Simulation summary

optB88-vdW//rev-vdW-DF2 run on the reaction CH2* → CH* + H* on Si-terminated NiSi2(111) (remark: not checked against measurements) finished: reaction energy (each species adsorbed separately) = 0.45 eV
ωB97M-V//r2SCAN+rVV10 run on amorphous HfO2 with 6.7 OH per nm², reaction O-H* + HfCp(NMe2)3 → O-Hf(C5H5)(NMe2)2* + HNMe2 (HfCp(NMe2)3 = (cyclopentadienyl)tris(dimethylamido)hafnium) at a full inhibitor layer of pivalic acid (bound by tBuCOOH + OH* → C5H9O2* + H2O; 3.3 per nm²), 1.19 nm² cell (remark: not checked against measurements; a surface atom is drawn up, over an unknown barrier; one patch of a glass that a learned potential made) finished: reaction energy (from the separated reactants to the adsorbed products) = 1.11 eV, reaction energy (from the separated reactants to the separated products) = 1.06 eV
rev-vdW-DF2//r2SCAN+rVV10 run on GaSb(110) clean surface, reaction In (adatom) + Ga (top layer) → In (top layer) + Ga (adatom) (an adatom's exchange into the top layer), slab model with a 1.58 nm² lateral cell (remark: not checked against measurements) finished: reaction energy = 0.26 eV
HSE06-D3(BJ)//r2SCAN+rVV10 run on amorphous Al2O3 with 7.2×10¹⁴ OH/cm², reaction O-H* + SiMe(NMe2)3 → O-SiMe(NMe2)2* + HNMe2 (SiMe(NMe2)3 = tris(dimethylamino)(methyl)silane), 1.11 nm² of surface per supercell (remark: not checked against measurements; one patch of a glass that a learned potential made; the gaseous product is hardly bound there; the slab has a lower form) finished: reaction energy (from the separated reactants to the adsorbed products) = -0.45 eV
r2SCAN+rVV10 run on clean (110) surface of molybdenum, reaction MoO2Cl2 → MoO2Cl* + Cl* at a full inhibitor layer of 1,3-dimethylimidazol-2-ylidene (bound by IMe → C5H7N2* + ½ H2; 2.6 per nm²), less one molecule per cell,, 1.54 nm² of surface per supercell (remark: not checked against measurements; its electronic state is in doubt) finished: reaction energy (from the separated reactants to the adsorbed products) = -4.60 eV
RPBE//rev-vdW-DF2 run on elementary step CHNH2* → NH2* + CH* on Ni-terminated δ-phase Ni2Si(100) (b < a < c setting) (remark: not checked against measurements) finished: reaction energy (each species adsorbed separately) = -0.20 eV
rev-vdW-DF2//r2SCAN+rVV10 run on Si(001) 2×1 surface without co-adsorbates, reaction GaCl2* → GaCl* + Cl* (decomposition of an adsorbed fragment; the group's Cl moves to a surface Si atom that is three or more bonds from its site, and its Ga atom bonds to a surface Si atom that is two bonds from its site) at the two atoms of one dimer (Si-GaCl2 and Si-Cl), slab model with a 2.36 nm² lateral cell (remark: not checked against measurements; a state with two lone dangling bonds may have a lower, spin-polarized form; the reference surface isn't in its lowest form) finished: reaction energy = -0.54 eV
HSE06-D3(BJ)//r2SCAN+rVV10 run on amorphous Ta2O5 with 4.7×10¹⁴ OH/cm², reaction aniline → NHPh* + H* (by N-H scission), 1.27 nm² of surface per supercell (remark: not checked against measurements; one patch of a glass that a learned potential made; the slab has a lower form) finished: reaction energy (from the separated reactants to the adsorbed products) = -0.58 eV
r2SCAN+rVV10//rev-vdW-DF2 run on chlorine transfer from adsorbed SiCl3N(C(CH3)(NCH3))(CH3) to the Ru/Si-terminated CsCl-type RuSi(110) surface leaving adsorbed SiCl2N(C(CH3)(NCH3))(CH3) (remark: not checked against measurements; an adsorbed state has a lower form, perhaps behind a barrier; a lower, chelated state may have been missed) finished: reaction energy (each species adsorbed separately) = -1.22 eV
RPBE//rev-vdW-DF2 run on CH3C(CH)CH2_ads → CH3C(CH)CH_ads + H_ads on silicon-terminated Mo3Si(110) (remark: not checked against measurements) finished: reaction energy (each species adsorbed separately) = 0.01 eV
rev-vdW-DF2//r2SCAN+rVV10 run on a-SiO2 surface, OH coverage 4.1 nm⁻², reaction O-H* + O-Ru(EtCp)* → (O)2Ru* + EtCpH (later ligand exchange; following O-H* + Ru(EtCp)(dmpd) → O-Ru(EtCp)* + Hdmpd; the grafted Ru is bonded to one O and one OH of the surface; dmpd = 2,4-dimethylpentadienyl), slab model with a 1.45 nm² lateral cell (remark: not checked against measurements; may be largely strain; one patch of a glass that a learned potential made) finished: reaction energy (to the separated products) = 4.22 eV, reaction energy (to the adsorbed products, before desorption) = 0.61 eV, desorption energy of the gaseous product = 3.61 eV
optB88-vdW//rev-vdW-DF2 run on the reaction AlO* → Al* + O* on W(110) (remark: this method puts whole depositions too far uphill) finished: reaction energy (each species adsorbed separately) = -0.39 eV
r2SCAN+rVV10 run on otherwise H-covered Si(110), reaction Br* + H* → HBr(g) (recombinative desorption) at two bonded surface atoms (Ge-Br and Ge-H), 1.25 nm² cell (remark: not checked against measurements) finished: reaction energy (to the separated products) = 2.37 eV, reaction energy (to the adsorbed products, before desorption) = 2.02 eV, desorption energy of the gaseous product = 0.34 eV
optB88-vdW//rev-vdW-DF2 run on CH3CCH_ads → CH3CC_ads + H_ads on silicon-terminated TaSi2(10-12) (remark: not checked against measurements) finished: reaction energy (each species adsorbed separately) = -0.06 eV
r2SCAN+rVV10//rev-vdW-DF2 run on decomposition of surface-bound CH2NH to surface-bound CH2N and hydrogen adatom on Ru(10-11) (remark: not checked against measurements) finished: reaction energy (each species adsorbed separately) = -0.33 eV
rev-vdW-DF2 run on Ta(NH3)Br4* dissociation to Ta(NH3)Br3* + Br* over ε-TaN(10-11) with N termination (remark: this method puts whole depositions too far uphill) finished: reaction energy (each species adsorbed separately) = -1.27 eV